When SnGeS2 (R-3m) is calculated with WC, the volume per atom is 21.8 Å³/atom.